Task: estimate the r2SCAN+rVV10 with HSE06 band edges result for the V(110)–monolayer ZrSe₃ interface (remark: the sheet didn't stay whole; this method failed a lab check: a barrier's change between two contacts, against spectra).
Answer: barrier height Φ_Bn 0.09 eV and barrier height Φ_Bp 1.134 eV

Q: What does r2SCAN+rVV10 with HSE06 band edges give for P63/mmc Hf(10-10) on P2/c MgWO4(010) (remark: this method failed a lab check: a barrier's change between two metals on one substrate)?
A: The barrier height Φ_Bn is 0.32 eV and the barrier height Φ_Bp is 4.49 eV.

Task: estimate the r²SCAN result for ZrO₂ with a crystalline NbZrC₂ metal gate, with 4.5 interfacial O atoms per nm² (remark: a learned potential made the glass).
Answer: Φ_m of the separated electrode 4.770 eV

Q: What does r²SCAN give for ErAu/Ge(111)?
A: The specific interfacial energy is 0.03 J/m^2.

Q: What does r2SCAN+rVV10 give for Au(001) deposited on CaTiO₃(100) (remark: this method failed a lab check: a work of adhesion's change between two substrates)?
A: The interfacial work of separation is 0.82 J/m^2, the work of adhesion W_ad (at most 2γ_metal) is 0.82 J/m^2 and the wetting angle θ is 114 deg.

Q: What does r2SCAN+rVV10 give for Ag(111) deposited on TaN-ended Ta₂N(1̄21̄1)?
A: The interfacial work of separation is 2.51 J/m^2, the work of adhesion W_ad (at most 2γ_metal) is 2.48 J/m^2, the wetting angle θ is 0 deg and the interface spacing is 2.36 Å.

Q: What does r2SCAN with HSE06 band edges give for ZrMo₂/Si(110) (remark: this method failed its lab check)?
A: The barrier height Φ_Bn is 0.33 eV and the barrier height Φ_Bp is 0.79 eV.

Q: What does r²SCAN give for ScGa2 on Ga2AsP(110)?
A: The specific interfacial energy is 0.47 J/m^2.

Q: What does HSE06+SOC give for the MgSe₀.₁₈₇₅S₀.₈₁₂₅/ZnSe heterojunction grown on GaAs(001)?
A: The conduction band offset (ZnSe relative to MgSe0.1875S0.8125) is -0.482 eV, the valence band offset (MgSe0.1875S0.8125 relative to ZnSe) is -1.305 eV, the calculated energy gap of MgSe0.1875S0.8125 is 4.106 eV and the calculated energy gap of ZnSe is 2.318 eV.

Q: What does a dielectric-dependent hybrid+SOC give for the Sr₀.₅Ba₀.₅ZrO₃/Pb₀.₅Sr₀.₅ZrO₃ heterojunction grown on PbHfO₃(001)?
A: The valence band offset (Sr0.5Ba0.5ZrO3 relative to Pb0.5Sr0.5ZrO3) is -1.236 eV, the calculated energy gap of Sr0.5Ba0.5ZrO3 is 5.488 eV and the calculated energy gap of Pb0.5Sr0.5ZrO3 is 4.290 eV.

Q: What does r²SCAN give for PtGe/3C-SiC(001)?
A: The specific interfacial energy is 0.83 J/m^2.

Q: What does r2SCAN+rVV10 give for monoclinic Zn₂V₂O₇(110) with a trigonal Ag₂F(011̄1) overlayer (remark: this method failed a lab check: work of separation)?
A: The interfacial work of separation is 0.93 J/m^2.